## orthorhombic Ru2AgCu3 (Amm2), under uniaxial strain of +3% in the [001] direction
PBEsol results
mean atomic volume: 13.3 Å^3/atom

## monoclinic ordered Cs0.5Rb0.25K0.25CdP (C2/m)
r²SCAN results
hole conductivity effective mass (directional harmonic mean): 0.136 mₑ

## trigonal Na2MoF6 (P-31m), -0.75% (10-10) biaxial strain
PBEsol results
net magnetization: 0.22 μB/atom

## tetragonal Fe6CoPt2Ru (P4mm)
SevenNet-0 (machine-learned potential) results
bulk modulus: 181 GPa

## tetragonal ordered Sn0.5Ge2Si0.5N4 (I-4)
PET-OMat-S (machine-learned potential) results
bulk modulus: 178 GPa

## tetragonal Sr3Ge2O7 (I4/mmm)
PBEsol results
formation energy from the elements: -2.47 eV per atom

## ScInPbCl6 (P312), +1.5% uniaxial strain along [0001], other dimensions held
Hartree-Fock results
calculated band gap: 10.22 eV

## orthorhombic Co2PtSiGe (Amm2), at 6 gigapascals
r²SCAN results
net magnetization: 0.00 μB/atom

## Ta5VRhNi (Pmm2)
PBEsol results
calculated band gap: 0.00 eV

## alpha-titanium, -0.5% (11-20) biaxial strain
r²SCAN results
density of states N(E) averaged over approximately EF ± 0.2 eV: 0.934 states/eV per atom
mean Fermi speed: 2.988 10⁵ m/s
E(ε) − E(0): 0.898 meV/atom
average of the two in-plane principal stresses (tension taken as positive): -0.966 GPa

## tetragonal FeGa5 (I4/mcm)
r²SCAN results
mean atomic volume: 16.0 Å^3/atom

## MgHg2Zn3Te6 (Pmm2), at 3 GPa
HSE06 results
maximum first-shell bond length around tellurium: 2.773 Å
ΔV/V: -5.870 %

## orthorhombic ordered BaHf0.5Zr0.5F6 (C222), +1% (100) biaxial strain
PBEsol results
E(ε) − E(0): 1.099 meV/atom
average of the two in-plane principal stresses (tension taken as positive): 1.759 GPa

## orthorhombic PbS (lead monosulfide) (Amm2), +1.5% (001) biaxial strain
PBEsol results
calculated band gap: 0.00 eV
lab value: unstrained PbS (phase not stated): band gap = 0.41 eV (bulk value)

## tetragonal Y2SO6 (I-42m)
LDA results
hole conductivity effective mass (directional harmonic mean): 2.552 mₑ

## tetragonal TiTe3 (titanium tritelluride) (P4/mmm), -2% (110) biaxial strain
SevenNet-l3i5 (machine-learned potential) results
mean atomic volume: 26.6 Å^3/atom

## tetragonal HfW3N2 (P4mm)
r²SCAN results
lattice constant a: 3.106 Å
c-axis length: 7.821 Å
mass per unit volume: 16.69 g/cm3
mean distance to the closest neighbouring atom: 2.179 Å

## hexagonal Sr3Mg3In2Ga (P-62m)
r²SCAN results
mass per unit volume: 3.949 g/cm3
mean distance to the closest neighbouring atom: 3.162 Å
lattice constant a: 8.292 Å
c-axis length: 4.485 Å
average nearest-neighbor distance at the 11-coordinate Sr site: 3.555 Å

## tetragonal Mn2Pd3 (I4/mmm), 120° spiral magnetic order
PBEsol results
density of states N(E) averaged over approximately EF ± 0.4 eV: 0.524 states/eV per atom
maximum atom-resolved spin moment: 3.801 Bohr magnetons
ΔE vs. the calculation with initially parallel spins: -67.80 meV per Mn atom
lab value: Mn0.80Pd1.20 (alloy, CuAuI type, P4/mmm): ordered moment = 4.2 μB (for Mn, 298 K, neutron diffraction)

## rhombohedral Hg4Zn3Se2Te5 (R3m)
PBEsol results
formation energy from the elements: -0.26 eV per atom

## Ba2CdSe2F2 (P-4m2)
SevenNet-0+D3(BJ) (machine-learned potential) results
bulk modulus: 45 GPa

## monoclinic Pb5Ge6C (Pm), at the lattice parameters of Sn5Ge6C
HSE06 results
calculated band gap: 0.00 eV

## ZnInAsSe (R3m), +3% biaxial strain in the (0001) plane
HSE06 results
mean atomic volume: 27.1 Å^3/atom

## tetragonal Li2RaGeSe4 (I-42m), under uniaxial strain of -2.4% in the [100] direction
PET-MAD-S 1.6 (machine-learned potential) results
mean atomic volume: 27.2 Å^3/atom

## Cd5HgS3TeSe2 (Cm), -0.8% biaxial strain in the (001) plane
PBEsol results
mean atomic volume: 27.3 Å^3/atom

## hexagonal Nb4Ni3 (P6/mmm)
HSE06 results
bulk modulus: 210 GPa

## cubic MgCr5S8 (F-43m)
MACE-MPA-0 (machine-learned potential) results
lowest optical-branch frequency at the BZ center (negative for an imaginary mode): 106.3 cm⁻¹

## thortveitite-type manganese(II) pyrovanadate, -1.6% (001) biaxial strain
PBEsol results
remark: doubtful: it relaxed to a cell whose proportions differ from the given one's by over 8%
lowest optical-branch frequency at the BZ center (negative for an imaginary mode): 86.51 cm⁻¹

## tetragonal Ag6HgGa (P4/mmm)
PET-MAD-S 1.6 (machine-learned potential) results
formation energy from the elements: 0.02 eV per atom

## rhombohedral CSe2 (carbon diselenide) (R-3m)
DD-r2SCANH results
calculated band gap: 4.43 eV

## NbS2 (niobium(IV) sulfide), free-standing 2D crystal, +1% in-plane uniaxial strain perpendicular to the shortest lattice vector
r²SCAN results
mean distance to the closest neighbouring atom: 2.479 Å
thickness between the outermost atoms: 3.026 Å
minimum first-shell distance around S: 2.479 Å
maximum first-shell bond length around sulfur: 2.484 Å
lateral strain ε_lat (in-plane): -0.273 %

## cubic C4H12Br4FeAs (F-43m), at 3 gigapascals
mBEEF results
hole conductivity effective mass (directional harmonic mean): 0.911 mₑ
maximum atom-resolved spin moment: 3.834 Bohr magnetons